formula, space group, functional, lattice parameter a [Å], unit cell dimension c [Å], density ρ [g/cm³], mean nearest-neighbor separation [Å], minimum distance from Si to its nearest neighbors [Å], d_max from Si to its first coordination shell [Å]
ordered Sn0.25Si0.25Ge0.5, "I-42d, #122", DFT-PBEsol, 5.831, 11.57, 4.929, 2.468, 2.413, 2.413